First-principles data

Q: What does ωB97M-V/C-PCM//B3LYP-D4 give for the Si-N bond-breaking reaction in wet etching of silicon nitride by aqueous H3PO4 plus H3O⁺ (cluster model Si(NH2)(OH)2-NHSiH3) (3 additional explicit water molecules, 1 M preassociated etchant, associative pathway) (remark: this method missed its lab check)?
A: The Gibbs energy of the product complex relative to the separated reactants (25 °C) is -64.5 kJ/mol.

Q: What does ωB97M-V/SMD//B3LYP-D4 give for Si–Si bond rupture in aqueous medium with HF2⁻ as the etching species (silicon represented by the cluster Si(SiH3)F2–SiH3) (microsolvated by 6 extra waters, 1 mol/L etchant, associative route) (remark: this method missed its lab check)?
A: The Gibbs energy of the product complex relative to the separated reactants (25 °C) is -134.9 kJ/mol.

Q: What does ωB97M-V/C-PCM//B3LYP-D4 give for the aqueous reaction of H3PO4 with B(OH)2-OSi(OH)3 (a model cluster for borosilicate glass) that breaks the B–O bond (microsolvated by 4 extra waters, 1 mol/L etchant, associative route) (remark: this method missed its lab check)?
A: The Gibbs energy of the product complex relative to the separated reactants (25 °C) is 36.0 kJ/mol.

Task: estimate the ωB97M-V/C-PCM//B3LYP-D4 result for the aqueous cleavage of the In-N bond of InCl2(H2O)-NHIn(OH)2(H2O) (a cluster model of InN) by HF with H3O⁺ (3 further explicit waters, etchant at 1 mol/L, its parts already together, a path on which the metal first binds the new group) (remark: this method missed its lab check; a structure keeps a stray imaginary mode; includes the metal's uptake of water; the metal may hold too few waters; forms with a further bridge, which can be much lower, were left out).
Answer: Gibbs energy of the product complex relative to the separated reactants (25 °C) -177.0 kJ/mol

Task: estimate the LC-ωPBE-D3(BJ)/SMD//B3LYP-D4 result for the aqueous SiH2(GeH3)-GeH3 + HF2⁻ reaction (Si–Ge cleavage, SiGe cluster model) (no additional explicit waters, 1 M etchant, associative pathway) (remark: this method missed its lab check; with so few waters the separated reactants lie too high, so the etchant seems too reactive).
Answer: Gibbs energy of the product complex relative to the separated reactants (25 °C) -48.9 kJ/mol

Task: estimate the PBE0-D3(BJ)/SMD//B3LYP-D4 result for F⁻-assisted Si–Ge bond oxidation by H2O2 in water for the SiH2(OH)-GeH3 cluster model of SiGe (multi-step oxidation pathway, 3 extra explicit waters, 1 mol L⁻¹ pre-associated etchant) (remark: this method missed its lab check).
Answer: Gibbs energy of the product complex relative to the separated reactants (25 °C) -428.6 kJ/mol

Q: What does PBE0-D3(BJ)/SMD//B3LYP-D4 give for water-induced rupture of the Si–Si bond in the model SiGe cluster Si(OH)3-Si(SiH3)2GeH3 in aqueous medium (associative mechanism, in pure water, 3 extra water molecules treated explicitly) (remark: this method missed its lab check)?
A: The Gibbs energy of the product complex relative to the separated reactants (25 °C) is -66.1 kJ/mol.

Q: What does ωB97M-V/SMD//B3LYP-D4 give for the aqueous reaction of HF with BF2-OSi(OH)3 (a model cluster for borosilicate glass) that breaks the B–O bond (microsolvated by 3 extra waters, 1 mol/L etchant, associative route) (remark: this method missed its lab check)?
A: The Gibbs energy of the product complex relative to the separated reactants (25 °C) is -42.1 kJ/mol.

Q: What does r2SCAN-D4/SMD//B3LYP-D4 give for H3PO4-mediated Si–O bond scission in the SiO2 model cluster Si(OH)2F-OSi(OH)3 in water (microsolvated by 6 extra waters, 1 mol/L etchant, associative route) (remark: this method missed its lab check)?
A: The Gibbs energy of the product complex relative to the separated reactants (25 °C) is 3.4 kJ/mol.

Task: estimate the r2SCAN-D4/SMD//B3LYP-D4 result for the HF-assisted oxidation by H2O2 in water of the Si-Ge bond in a SiH(OH)2-GeH3 cluster representing SiGe (multi-step oxidation pathway, 3 extra explicit waters, 1 mol L⁻¹ pre-associated etchant) (remark: this method missed its lab check).
Answer: Gibbs energy of the product complex relative to the separated reactants (25 °C) -462.4 kJ/mol

Q: What does ωB97M-V/C-PCM//B3LYP-D4 give for the reaction Si(OSiH3)3-OSiH3 + HF + H3PO4 (aq, Si-O cleavage, SiO2 cluster model) (3 additional explicit water molecules, 1 M preassociated etchant, associative pathway) (remark: this method missed its lab check)?
A: The Gibbs energy of the product complex relative to the separated reactants (25 °C) is 33.0 kJ/mol.

Task: estimate the r2SCAN-D4/SMD//B3LYP-D4 result for HF-mediated Ge–O bond scission in the GeO2 model cluster Ge(OH)3-OGe(OH)3 in water (microsolvated by 6 extra waters, 1 mol/L etchant, associative route) (remark: this method missed its lab check).
Answer: Gibbs energy of the product complex relative to the separated reactants (25 °C) 3.6 kJ/mol

Task: estimate the ωB97M-V/C-PCM//B3LYP-D4 result for the aqueous SiF3-Ge(SiH3)3 + HF2⁻ reaction (Si–Ge cleavage, SiGe cluster model) (microsolvated by 3 extra waters, 1 mol/L etchant, associative route) (remark: this method missed its lab check).
Answer: Gibbs energy of the product complex relative to the separated reactants (25 °C) -120.7 kJ/mol

Q: What does LC-ωPBE-D3(BJ)/SMD//B3LYP-D4 give for the aqueous cleavage of the Sn-O bond of Sn(OH)3-OSn(OH)3 (a cluster model of SnO2) by HF2⁻ (2 further explicit waters, etchant at 1 mol/L, a path on which the metal first binds the new group) (remark: this method missed its lab check; includes the metal's uptake of water; the metal may hold too few waters; forms with a further bridge, which can be much lower, were left out)?
A: The Gibbs energy of the product complex relative to the separated reactants (25 °C) is -98.5 kJ/mol.

Q: What does DLPNO-CCSD(T)/CBS//B3LYP-D4 plus ωB97M-V/SMD solvation give for the aqueous cleavage of the Si-N bond of SiCl(OH)2-NHSiH3 (a cluster model of nitride with leftover Cl) by two HF (3 additional explicit water molecules, 1 M preassociated etchant, associative pathway) (remark: this method missed its lab check)?
A: The Gibbs energy of the product complex relative to the separated reactants (25 °C) is -74.1 kJ/mol.

Task: estimate the LC-ωPBE-D3(BJ)/SMD//B3LYP-D4 result for aqueous-phase Si–P bond scission in the cluster model Si(OH)3–PH2 of P-doped Si, etchant HF2⁻ (microsolvated by 3 extra waters, 1 mol/L etchant, associative route) (remark: this method missed its lab check).
Answer: Gibbs energy of the product complex relative to the separated reactants (25 °C) -70.7 kJ/mol